We ran r2SCAN+rVV10 on B substituting for C (site 5 of 5) in Sn6C5Ge (P3m1) (1 in 15) and found that its density of states within about 0.4 eV of the Fermi energy is 0.050 states/eV per atom. We ran PBE on trigonal MgCu3S2Se2 (P3m1) and found that its density of states within about 0.4 eV of the Fermi energy is 0.613 states/eV per atom. We ran r2SCAN on Al substituting for Ir in Na2IrO3 (C2/m) (25% Al) (remark: doubtful) and found that its density of states within about 0.4 eV of the Fermi energy is 0.343 states/eV per atom, its spin polarization near E_F is -38.74 % and its net magnetic moment of the simulation cell (spin only) is 2.712 μ_B. We ran PBE on Ga substituting for Cu in CuTi2S4 (I41/amd) (1 in 4) (remark: doubtful) and found that its density of states within about 0.4 eV of the Fermi energy is 0.578 states/eV per atom.